{"formula": "CrB-type TaB", "case": "(001) in-plane biaxial strain of -0.5%", "xc": "r2SCAN", "electronic density of states near the Fermi level (within about 0.2 eV) [states/eV per atom]": 0.194, "mean Fermi velocity ⟨vF⟩ [10⁵ m/s]": 6.936, "E_strain [meV/atom]": 1.170, "mean in-plane stress σ∥ (positive = tensile) [GPa]": -3.223}
{"formula": "PdPt₂Ni₂Ru", "sg": "P4/mmm", "case": "(001) in-plane biaxial strain of -2%", "xc": "HSEsol", "electronic density of states near the Fermi level (within about 0.2 eV) [states/eV per atom]": 0.498, "spin polarization around the Fermi energy [%]": -19.33, "maximum local spin moment [μ_B]": 1.203}
{"formula": "Ti₃S₂Se₂Te₂", "sg": "P3m1", "xc": "r2SCAN+D3(BJ)", "electronic density of states near the Fermi level (within about 0.2 eV) [states/eV per atom]": 0.523}
{"formula": "RuZr2N", "sg": "Immm", "case": "on the lattice of TiZr2N", "xc": "AM05", "electronic density of states near the Fermi level (within about 0.2 eV) [states/eV per atom]": 0.993, "mean Fermi velocity ⟨vF⟩ [10⁵ m/s]": 2.349}
{"formula": "MoSnSe4", "sg": "Imm2", "xc": "r2SCAN+rVV10", "electronic density of states near the Fermi level (within about 0.2 eV) [states/eV per atom]": 0.273, "spin polarization around the Fermi energy [%]": 64.29, "maximum local spin moment [μ_B]": 1.460}
{"formula": "WMoCr2C2", "sg": "Pm", "xc": "PBEsol", "electronic density of states near the Fermi level (within about 0.2 eV) [states/eV per atom]": 0.716, "Voigt–Reuss–Hill shear modulus [GPa]": 163.1, "Young's modulus (Voigt–Reuss–Hill average) [GPa]": 417.2, "νH": 0.279, "vL (polycrystal) [km/s]": 7.184, "vt (polycrystal) [km/s]": 3.979}
{"formula": "PtCoGeSi", "sg": "Pmc2₁", "xc": "mBEEF", "electronic density of states near the Fermi level (within about 0.2 eV) [states/eV per atom]": 0.193}
{"formula": "Fe₂USi₂", "sg": "I4/mmm", "xc": "LDA", "electronic density of states near the Fermi level (within about 0.2 eV) [states/eV per atom]": 0.892, "maximum local spin moment [μ_B]": 0.000}
{"formula": "NiPdTa₂Si₄", "sg": "Pm", "xc": "PBEsol", "electronic density of states near the Fermi level (within about 0.2 eV) [states/eV per atom]": 0.391}
{"formula": "Ta3V3In2", "sg": "I4mm", "xc": "r2SCAN", "electronic density of states near the Fermi level (within about 0.2 eV) [states/eV per atom]": 0.659, "Voigt–Reuss–Hill shear modulus [GPa]": 79.93, "Young's modulus (Voigt–Reuss–Hill average) [GPa]": 204.7, "C11 [GPa]": 280.8, "C12 [GPa]": 91.32, "C13 [GPa]": 108.5}
{"formula": "TlMoO₄", "sg": "Cmmm", "xc": "LDA", "electronic density of states near the Fermi level (within about 0.2 eV) [states/eV per atom]": 0.271, "spin polarization around the Fermi energy [%]": 20.28, "maximum local spin moment [μ_B]": 0.611}
{"formula": "Au", "sg": "P6/mmm", "xc": "LDA", "electronic density of states near the Fermi level (within about 0.2 eV) [states/eV per atom]": 0.257, "mean Fermi velocity ⟨vF⟩ [10⁵ m/s]": 14.84}
{"formula": "CaAgGa3", "sg": "I-4m2", "xc": "r2SCAN", "electronic density of states near the Fermi level (within about 0.2 eV) [states/eV per atom]": 0.321, "Voigt–Reuss–Hill shear modulus [GPa]": 28.84, "Young's modulus (Voigt–Reuss–Hill average) [GPa]": 75.58, "C11 [GPa]": 104.3, "C12 [GPa]": 29.96, "C13 [GPa]": 55.74}
{"formula": "Ti₃SeTe₅", "sg": "P3m1", "case": "+3% shear deformation between [11̄00] and [112̄0]", "xc": "HSE06+D3(BJ)", "electronic density of states near the Fermi level (within about 0.2 eV) [states/eV per atom]": 0.242}
{"formula": "Rh₈V", "sg": "I4/mmm", "case": "under an applied pressure of 3 GPa", "xc": "LDA", "electronic density of states near the Fermi level (within about 0.2 eV) [states/eV per atom]": 1.088}
{"formula": "Al₂Ti₅C₃", "sg": "R3̄m", "case": "+2% [112̄0] uniaxial strain, lateral dimensions fixed", "xc": "r2SCAN", "electronic density of states near the Fermi level (within about 0.2 eV) [states/eV per atom]": 0.319, "E_strain [meV/atom]": 5.571, "tension-positive uniaxial stress [GPa]": 6.656}
{"formula": "YCu2Si2", "sg": "I4/mmm", "case": "at 16 GPa", "xc": "PBEsol+SOC", "electronic density of states near the Fermi level (within about 0.2 eV) [states/eV per atom]": 0.222}
{"formula": "Ni₃Pt₃Co₂", "sg": "Pm", "xc": "r2SCAN+rVV10", "electronic density of states near the Fermi level (within about 0.2 eV) [states/eV per atom]": 0.827, "spin polarization around the Fermi energy [%]": -70.07, "maximum local spin moment [μ_B]": 2.131}
{"formula": "Au₂Ba", "sg": "P6/mmm", "xc": "LDA", "electronic density of states near the Fermi level (within about 0.2 eV) [states/eV per atom]": 0.323, "Voigt–Reuss–Hill shear modulus [GPa]": 19.59, "Young's modulus (Voigt–Reuss–Hill average) [GPa]": 52.96, "C11 [GPa]": 116.0, "C12 [GPa]": 84.83, "C13 [GPa]": 40.31}
{"formula": "TaMo", "sg": "Fd-3m", "case": "on the lattice of WMo", "xc": "PBEsol", "electronic density of states near the Fermi level (within about 0.2 eV) [states/eV per atom]": 0.630, "Voigt–Reuss–Hill shear modulus [GPa]": 96.74, "Young's modulus (Voigt–Reuss–Hill average) [GPa]": 262.0, "C11 [GPa]": 465.4, "C12 [GPa]": 215.7, "C44 [GPa]": 81.50}
{"formula": "AuTi₄AsO₂", "sg": "P6̄m2", "xc": "PBEsol", "electronic density of states near the Fermi level (within about 0.2 eV) [states/eV per atom]": 0.472}
{"formula": "NbBaS₃", "sg": "Pm3̄m", "case": "(001) in-plane biaxial strain of +1%", "xc": "MS-PBEl", "electronic density of states near the Fermi level (within about 0.2 eV) [states/eV per atom]": 0.289, "E_strain [meV/atom]": 1.889, "mean in-plane stress σ∥ (positive = tensile) [GPa]": 1.484}
{"formula": "Mo₃W₄", "sg": "R3̄m", "case": "(0001) in-plane biaxial strain of -1.2%", "xc": "PBEsol", "electronic density of states near the Fermi level (within about 0.2 eV) [states/eV per atom]": 0.522, "E_strain [meV/atom]": 7.517, "mean in-plane stress σ∥ (positive = tensile) [GPa]": -6.280}
{"formula": "MoMnP₂", "sg": "P6₃/mmc", "xc": "PBEsol", "electronic density of states near the Fermi level (within about 0.2 eV) [states/eV per atom]": 0.492, "spin polarization around the Fermi energy [%]": -16.27, "Voigt–Reuss–Hill shear modulus [GPa]": 131.7, "Young's modulus (Voigt–Reuss–Hill average) [GPa]": 325.6, "C11 [GPa]": 316.1, "C12 [GPa]": 114.6}
{"formula": "HfSc₂MgN₄", "sg": "P2/m", "xc": "PBEsol", "electronic density of states near the Fermi level (within about 0.2 eV) [states/eV per atom]": 0.041}
{"formula": "Ni₂Se", "sg": "Cmcm", "xc": "HSE06", "electronic density of states near the Fermi level (within about 0.2 eV) [states/eV per atom]": 0.523}
{"formula": "Y₃Hg₂", "sg": "P4/mmm", "case": "under an applied pressure of 6 GPa", "xc": "r2SCAN", "electronic density of states near the Fermi level (within about 0.2 eV) [states/eV per atom]": 0.937}
{"formula": "TaZrSr₂O₆", "sg": "Fm3̄m", "case": "keeping the Ba₂ZrTaO₆ lattice", "xc": "AM05", "electronic density of states near the Fermi level (within about 0.2 eV) [states/eV per atom]": 0.202}
{"formula": "V₃CP", "sg": "Cmcm", "xc": "r2SCAN-L", "electronic density of states near the Fermi level (within about 0.2 eV) [states/eV per atom]": 0.741}
{"formula": "Ni₂PdCoSi₄", "sg": "Pm", "case": "(001) in-plane biaxial strain of +1.5%", "xc": "LAK", "electronic density of states near the Fermi level (within about 0.2 eV) [states/eV per atom]": 0.247}
{"formula": "In₂CuCoNi₂", "sg": "P3m1", "xc": "PBEsol", "electronic density of states near the Fermi level (within about 0.2 eV) [states/eV per atom]": 0.646, "spin polarization around the Fermi energy [%]": -5.58, "maximum local spin moment [μ_B]": 0.609}
{"formula": "RbKHgSb", "sg": "P-6m2", "xc": "revTPSS", "electronic density of states near the Fermi level (within about 0.2 eV) [states/eV per atom]": 0.534}